{"formula": "Ag3SnF7", "sg": "Cm", "xc": "DFT (r2SCAN)", "wavenumber of the lowest-lying optical phonon at the Brillouin zone centre (negative if imaginary) [cm-1]": 26.84, "⟨ε_∞⟩": 2.977, "long-wavelength index of refraction (isotropic average)": 1.725}
{"formula": "La2PtCu", "sg": "Amm2", "xc": "DFT-PBEsol", "wavenumber of the lowest-lying optical phonon at the Brillouin zone centre (negative if imaginary) [cm-1]": 68.46}
{"formula": "Be2Hg4TeSe5", "sg": "Cm", "case": "-1.5% biaxial strain in the (001) plane", "xc": "DFT-PBEsol", "wavenumber of the lowest-lying optical phonon at the Brillouin zone centre (negative if imaginary) [cm-1]": 25.46}
{"formula": "CaInSnH", "sg": "P3m1", "xc": "PET-MAD-S 1.6 (machine-learned potential)", "wavenumber of the lowest-lying optical phonon at the Brillouin zone centre (negative if imaginary) [cm-1]": 89.42}
{"formula": "Sr2MgS3", "sg": "P-3m1", "xc": "rev-vdW-DF2", "wavenumber of the lowest-lying optical phonon at the Brillouin zone centre (negative if imaginary) [cm-1]": 91.46}
{"formula": "Au5Ni", "sg": "P4/mmm", "xc": "EAM (force field)", "wavenumber of the lowest-lying optical phonon at the Brillouin zone centre (negative if imaginary) [cm-1]": 43.65}
{"formula": "CTe2", "sg": "Pa-3", "case": "at 6 GPa", "xc": "rVV10", "wavenumber of the lowest-lying optical phonon at the Brillouin zone centre (negative if imaginary) [cm-1]": 29.36}
{"formula": "Zr6C2N", "sg": "P-31m", "xc": "MACE-MPA-0 (machine-learned potential)", "wavenumber of the lowest-lying optical phonon at the Brillouin zone centre (negative if imaginary) [cm-1]": 129.0}
{"formula": "ScI3", "sg": "R-3", "case": "+3% biaxial strain in the (0001) plane", "xc": "DFT (LDA)", "wavenumber of the lowest-lying optical phonon at the Brillouin zone centre (negative if imaginary) [cm-1]": 42.60}
{"formula": "Ga3AlPAs3", "sg": "R3m", "case": "at 6 GPa", "xc": "MACE-MPA-0 (machine-learned potential)", "wavenumber of the lowest-lying optical phonon at the Brillouin zone centre (negative if imaginary) [cm-1]": 48.82}
{"formula": "MoAs2", "sg": "C2/m", "case": "+4.5% uniaxial strain along [001]", "xc": "DFT-PBEsol", "wavenumber of the lowest-lying optical phonon at the Brillouin zone centre (negative if imaginary) [cm-1]": 126.4}
{"formula": "YAuO2", "sg": "R-3m", "xc": "MACE-MPA-0 (machine-learned potential)", "wavenumber of the lowest-lying optical phonon at the Brillouin zone centre (negative if imaginary) [cm-1]": 87.99}
{"formula": "Sc2AgGa", "sg": "Fm-3m", "xc": "hybrid DFT (HSE06)", "wavenumber of the lowest-lying optical phonon at the Brillouin zone centre (negative if imaginary) [cm-1]": 90.73}
{"formula": "spinel MgSc2Se4", "xc": "DFT (r2SCAN)", "wavenumber of the lowest-lying optical phonon at the Brillouin zone centre (negative if imaginary) [cm-1]": 70.22}
{"formula": "Cd2HgZnS4", "sg": "P3m1", "xc": "DFT (r2SCAN)", "wavenumber of the lowest-lying optical phonon at the Brillouin zone centre (negative if imaginary) [cm-1]": 23.89, "average lattice thermal conductivity at 300 K [W/mK]": 2.204, "phonon thermal conductivity κ_ph in the plane normal to c at 300 K [W/mK]": 2.644, "lattice thermal conductivity in the c direction at 300 K [W/mK]": 1.325, "mean phonon thermal conductivity κ_ph at 300 K, excluding phonon-isotope scattering [W/mK]": 2.245}
{"formula": "Sc3As2S", "sg": "P-3m1", "case": "+3.6% biaxial strain in the (0001) plane, other dimensions held", "xc": "DFT-PBEsol", "wavenumber of the lowest-lying optical phonon at the Brillouin zone centre (negative if imaginary) [cm-1]": 105.8}